Simulation summary

Crystal	System	Method	Remark	Result
β-Si3N4(0001) with 6.0 OH and 6.0 NH per nm², carrying the product of O-H* + RuCpEt(CO)2 → O-Ru(C5H5)(CO)2* + C2H6	reaction Ru(C5H5)(CO)2* + H2 → RuH(CO)2* + CpH, 1.50 nm² cell, gas at 10 Pa	transition-state theory on HSE06-D3(BJ)//r2SCAN+rVV10	not checked against measurements; a lower path may exist; the slab has a lower form; with estimated vibrations	log10 of the forward rate constant from the adsorbed state (s⁻¹) at 250 °C -7.2
W (110), bare	bis(acetylacetonato)dioxomolybdenum adsorbed on a full inhibitor layer of (dimethylamino)trimethylsilane (bound by SiMe3(NMe2) → SiC5H14N* + ½ H2; 2.0 per nm²), 1.48 nm² cell, gas at 10 Pa	transition-state theory on rev-vdW-DF2//r2SCAN+rVV10	not checked against measurements; the inhibitors move aside, over an unknown barrier; with estimated vibrations	log10 θeq of the intact molecule at 250 °C, neglecting reactions 0.0
Cu (111), bare	reaction Ru(tmm)(CO)3 → Ru(tmm)(CO)2* + CO* (Ru(tmm)(CO)3 = tricarbonyl(trimethylenemethane)ruthenium) at a full inhibitor layer of butyl(dimethylamino)dimethylsilane (bound by SiMe2(nBu)(NMe2) → SiC8H20N* + ½ H2; 1.3 per nm²), less one molecule per cell,, 1.48 nm² cell	r2SCAN+rVV10	not checked against measurements	transition-state energy relative to the separated reactants -0.78 eV; activation barrier relative to the adsorbed state 0.41 eV; change in transition-state energy on inhibition, inhibited minus uninhibited, most favourable site on each surface -0.15 eV; reaction energy to the adsorbed products, relative to the separated reactants -1.58 eV
bare Ru(0001)	(cyclopentadienyl)tris(dimethylamido)hafnium adsorbed on a full inhibitor layer of butyl(dimethylamino)dimethylsilane (bound by SiMe2(nBu)(NMe2) → SiC8H20N* + ½ H2; 1.9 per nm²), 1.57 nm² cell, gas at 10 Pa	transition-state theory on rev-vdW-DF2//r2SCAN+rVV10	not checked against measurements; with estimated vibrations	log10 θeq of the intact molecule at 250 °C, neglecting reactions -9.6